First-principles data

Formula, Space group, Case, Method, RPA-corrected carbon vacancy formation energy [eV]
cubic Hf4C3N, "Pm-3m, cubic", neutral missing C atom, r2SCAN with the RPA's correction, 1.67